Calculated properties

VAgCd2 in P4/mmm, on the lattice of VCuCd2 by r²SCAN -> near-Fermi-level density of states (DOS, window half-width ≈ 0.4 eV) 0.448 states/eV per atom, max. atomic spin moment m_s 2.766 μ_B
SrCu2O3 in Pmmn, +1.6% equibiaxial strain in (010) by PBEsol+DMFT -> long-time d-shell moment in the paramagnet (maximum over sites) 0.791 μ_B, largest instantaneous d-electron local moment 0.920 μ_B
Mg4La4BiP3O2 in Amm2 by HSE06 -> near-Fermi-level density of states (DOS, window half-width ≈ 0.4 eV) 0.371 states/eV per atom
Sr2VGeO6 in Fm-3m, under +1.5% shear between [001] and [110] by PBEsol -> magnetic moment per atom 0.10 μB per atom
MgCd2Zn2O5 in Cm by PBEsol -> CBM effective mass 0.11 mₑ
CuSn4 in P3121 by BEEF-vdW -> near-Fermi-level density of states (DOS, window half-width ≈ 0.4 eV) 0.491 states/eV per atom
MgCdZn4Te6 in Cm by PBEsol -> E_f -0.46 eV/atom
URhSn5 in P4/mmm by PET-OMat-S (machine-learned potential) -> minimum optical phonon frequency ω_min at the Γ point (imaginary modes negative) 42.39 cm-1